| compound | case | theory | remark | result |
|---|---|---|---|---|
| OH-terminated amorphous HfO2 (6.7 OH nm⁻²) | tetrakis(dimethylamido)titanium adsorbed, 1.19 nm² periodic slab model | HSE06-D3(BJ)//r2SCAN+rVV10 | not checked against measurements; includes a rearrangement of the surface; one patch of a glass that a learned potential made | adsorption energy of the intact molecule, negative when bound -1.68 eV |
| vacancy-compensated Cd-doped HfO2 (monoclinic, P21/c) with 9.38% Cd on cation sites and 4.69% vacancies on O sites | zero stress, one Hf29Cd3O61 special quasirandom structure (SQS) | r2SCAN+rVV10 | - | average Bader charge of Cd 1.32 e; average Bader charge of Hf 2.71 e; average Bader charge of O -1.36 e |